Calculated properties

formula & system & theory & remark & barrier for 10 Å migration out of its deepest site [eV] \\
\hline
K atom dissolved interstitially in amorphous CaMgSi2O6 & defect charge +1, ensemble average over cells & HSE06 on r2SCAN geometries & not checked against measurements; a learned potential made the glass & 2.31 \\
Li atom dissolved interstitially in amorphous Si4O5N2 & defect charge +1, ensemble average over cells & r2SCAN & not checked against measurements; a learned potential made the glass & 0.69 \\
an extra Cu atom in amorphous Ge2As3Se5 & charge +1, mean over cells & HSE06 on r2SCAN geometries & not checked against measurements; a learned potential made the glass; the guest binds to a flaw of the glass in some cells & 0.88 \\
Na atom dissolved interstitially in amorphous TiO2 & defect charge +1, ensemble average over cells & r2SCAN+rVV10 on r2SCAN geometries & not checked against measurements; a learned potential made the glass & 2.52 \\
Al atom dissolved interstitially in amorphous La2Si2O7 & defect charge +3, ensemble average over cells & HSE06 on r2SCAN geometries & not checked against measurements; a learned potential made the glass; a lower path may be missing & 3.51 \\
Tl atom dissolved interstitially in amorphous Si3N4 & defect charge +1, ensemble average over cells & HSE06 on r2SCAN geometries & not checked against measurements; a learned potential made the glass; the guest binds to a flaw of the glass in some cells; a lower path may be missing & 6.15 \\
Ru atom dissolved interstitially in amorphous HfO2 & defect charge 0, ensemble average over cells & PBEsol on r2SCAN geometries & not checked against measurements; a learned potential made the glass; a lower path may be missing & 3.02 \\
extra aluminum atom in compacted amorphous SiO2 & defect charge +1, ensemble average over cells & r2SCAN & not checked against measurements; the glass is a bond-switching model & 2.56 \\
Li atom dissolved interstitially in amorphous SnO2 & defect charge +1, ensemble average over cells & r2SCAN+rVV10 on r2SCAN geometries & not checked against measurements; a learned potential made the glass; may be too low, as a lower state was found & 1.83 \\
one extra K atom in porous carbon-doped silicon oxide (SiCOH) with two methyl groups for each three Si & defect charge +1, ensemble average over cells & r2SCAN & not checked against measurements; the glass is a bond-switching model & 0.53 \\
Na atom dissolved interstitially in amorphous LaAlO3 & defect charge +1, ensemble average over cells & DD-PBE0 on r2SCAN geometries & not checked against measurements; a learned potential made the glass & 1.90 \\
an extra Zn atom in amorphous Al3O3N & charge +2, mean over cells & DD-PBE0 on r2SCAN geometries & not checked against measurements; a learned potential made the glass; a lower path may be missing & 2.65 \\